{"formula": "ScPt2Si", "sg": "Cmcm", "case": "(132) surface", "xc": "DFT-r2SCAN", "WF [eV]": 4.11}
{"formula": "Y₅Ga₃", "sg": "P6₃/mcm", "case": "(21-32) facet", "xc": "DFT-r2SCAN", "WF [eV]": 3.26}
{"formula": "In₄BiP₃", "sg": "Amm2", "case": "(010) facet", "xc": "r²SCAN+rVV10", "WF [eV]": 4.09}
{"formula": "ZrPdSb", "sg": "Pnma", "case": "(013) facet", "xc": "DFT-PBEsol", "WF [eV]": 4.02}
{"formula": "HfCo₃Al₂", "sg": "P-3m1", "case": "(11-20) facet", "xc": "DFT-r2SCAN", "WF [eV]": 4.44}
{"formula": "Sc₄TiN₅", "sg": "I4/m", "case": "(001) facet", "xc": "DFT-r2SCAN", "WF [eV]": 2.49}
{"formula": "ErNi4P2", "sg": "P42/mnm", "case": "(201) surface, no spin", "xc": "DFT-r2SCAN", "WF [eV]": 4.19}
{"formula": "LaGdO₂", "sg": "R-3m", "case": "(10-14) facet", "xc": "DFT-r2SCAN", "WF [eV]": 2.65}
{"formula": "ZrPd6Cu", "sg": "P4/mmm", "case": "(101) surface", "xc": "DFT-r2SCAN", "WF [eV]": 4.70}
{"formula": "Hf2Zr2C3", "sg": "C2/c", "case": "(110) surface", "xc": "DFT-r2SCAN", "WF [eV]": 3.53}
{"formula": "LiHg₃", "sg": "P6₃/mmc", "case": "(0001) facet", "xc": "DFT-r2SCAN", "WF [eV]": 3.88}
{"formula": "Hf4WN4", "sg": "I4/m", "case": "(100) surface", "xc": "DFT-r2SCAN", "WF [eV]": 2.73}
{"formula": "ZrPd2", "sg": "Immm", "case": "(001) surface", "xc": "r²SCAN+rVV10", "WF [eV]": 4.59}
{"formula": "Zr3NbC4", "sg": "Cmmm", "case": "(201) surface", "xc": "DFT-r2SCAN", "WF [eV]": 3.58}
{"formula": "Ta₂Mo₂C₃", "sg": "C2/m", "case": "(31-1) facet", "xc": "DFT-r2SCAN", "WF [eV]": 3.89}
{"formula": "Au₂ZnAl₂", "sg": "Pmmn", "case": "(100) facet", "xc": "DFT-r2SCAN", "WF [eV]": 4.62}
{"formula": "Zr₂O", "sg": "P-3m1", "case": "(01-13) facet", "xc": "DFT-r2SCAN", "WF [eV]": 3.15}
{"formula": "Sc2Hf3N4", "sg": "C2/m", "case": "(001) surface", "xc": "DFT-r2SCAN", "WF [eV]": 3.66}
{"formula": "rhombohedral Bi", "sg": "R-3m", "case": "(0001) facet", "xc": "r²SCAN+rVV10", "WF [eV]": 4.12, "expt.": "Bi (A7, R-3m): work function 4.36 eV (photoelectric)"}
{"formula": "In3Se2S2", "sg": "C2/m", "case": "(10-1) surface", "xc": "r²SCAN+rVV10", "WF [eV]": 4.62}
{"formula": "V3Ga2N", "sg": "P4132", "case": "(211) surface", "xc": "DFT-r2SCAN", "WF [eV]": 3.94}
{"formula": "Fe7Co2", "sg": "P-3m1", "case": "(01-12) surface", "xc": "DFT-r2SCAN", "WF [eV]": 4.37}
{"formula": "Mo₃Ir", "sg": "Pm-3n", "case": "(110) facet", "xc": "DFT-PBEsol", "WF [eV]": 4.39}
{"formula": "Rh₃ZnAl₂", "sg": "P4/mmm", "case": "(103) facet", "xc": "DFT-r2SCAN", "WF [eV]": 4.72}
{"formula": "La3Ni2B2N3", "sg": "I4/mmm", "case": "(114) surface, no spin", "xc": "DFT-r2SCAN", "WF [eV]": 2.19}
{"formula": "ErNiSn", "sg": "Pnma", "case": "(210) surface, no spin", "xc": "DFT-r2SCAN", "WF [eV]": 3.73}
{"formula": "Hf₄AlP", "sg": "I422", "case": "(111) facet", "xc": "DFT-r2SCAN", "WF [eV]": 3.91}
{"formula": "Pd₃Ge₂", "sg": "Cmcm", "case": "(100) facet", "xc": "r²SCAN+rVV10", "WF [eV]": 4.75}
{"formula": "Th₂CN", "sg": "R-3m", "case": "(10-14) facet", "xc": "DFT-r2SCAN", "WF [eV]": 1.69}
{"formula": "CuS₂Br₆", "sg": "P-1", "case": "(1-10) facet", "xc": "r²SCAN+rVV10", "WF [eV]": 5.64}
{"formula": "WRh", "sg": "Pmma", "case": "(100) facet", "xc": "DFT-r2SCAN", "WF [eV]": 4.82}
{"formula": "Ru4Rh5", "sg": "I4/mmm", "case": "(301) surface", "xc": "DFT-r2SCAN", "WF [eV]": 5.06}